[PET-MAD-S 1.6 (machine-learned potential)] trigonal Ga2 Mg1 Pt2 Sc1 (space group P-3m1) (remark: without LO-TO splitting): highest optical phonon frequency at Γ = 311 cm⁻¹
[r²SCAN] cubic Pt7 V1 (space group Fm-3m), at a pressure of 8 GPa: a = 7.782 Å, density = 19.96 g/cc, mean nearest-neighbour (NN) spacing = 2.752 Å, minimum first-shell coordination distance d_min of V = 2.752 Å, largest V–ligand distance in the first coordination shell = 2.752 Å, ΔV/V0 = -2.846 %